Simulation summary

Ni3Cu3S8 (space group R-3m), neutral Cu antisite on the Ni site, 28-atom cell, from the pure elements | DFT-HSE06 (remark: doubtful: it includes the strain energy of another functional's geometry) | formation enthalpy 1.48 eV